Computed values

Q: What does r2SCAN+U give for VP2O7 (C2/c, monoclinic) (remark: without scattering by spins)?
A: The κL along a at 600 K (BTE, r2SCAN+U) is 3.68 W m⁻¹ K⁻¹, the lattice thermal conductivity along the b axis at 600 K (BTE, r2SCAN+U) is 3.63 W m⁻¹ K⁻¹, the c-axis lattice thermal conductivity at 600 K from the Boltzmann transport equation with r2SCAN+U is 3.91 W m⁻¹ K⁻¹, the lattice thermal conductivity along the most conductive direction at 600 K (BTE, r2SCAN+U) is 4.57 W m⁻¹ K⁻¹ and the orientation-averaged κph at 600 K with all elements monoisotopic (Boltzmann transport, r2SCAN with a Hubbard U correction) is 3.93 W m⁻¹ K⁻¹.

Task: estimate the r2SCAN+U result for Nd3FeO6 (Cmc21) (remark: without scattering by spins).
Answer: κL along a at 600 K (BTE, r2SCAN+U) 2.23 W m⁻¹ K⁻¹, lattice thermal conductivity along the b axis at 600 K (BTE, r2SCAN+U) 2.00 W m⁻¹ K⁻¹, c-axis lattice thermal conductivity at 600 K from the Boltzmann transport equation with r2SCAN+U 2.87 W m⁻¹ K⁻¹, lattice thermal conductivity along the most conductive direction at 600 K (BTE, r2SCAN+U) 2.87 W m⁻¹ K⁻¹ and orientation-averaged κph at 600 K with all elements monoisotopic (Boltzmann transport, r2SCAN with a Hubbard U correction) 2.37 W m⁻¹ K⁻¹

Q: What does r2SCAN+U give for spinel Ni2GeO4 (remark: without scattering by spins)?
A: The κL along a at 600 K (BTE, r2SCAN+U) is 16.27 W m⁻¹ K⁻¹, the lattice thermal conductivity along the b axis at 600 K (BTE, r2SCAN+U) is 16.27 W m⁻¹ K⁻¹, the c-axis lattice thermal conductivity at 600 K from the Boltzmann transport equation with r2SCAN+U is 16.27 W m⁻¹ K⁻¹, the lattice thermal conductivity along the most conductive direction at 600 K (BTE, r2SCAN+U) is 16.27 W m⁻¹ K⁻¹ and the orientation-averaged κph at 600 K with all elements monoisotopic (Boltzmann transport, r2SCAN with a Hubbard U correction) is 16.51 W m⁻¹ K⁻¹.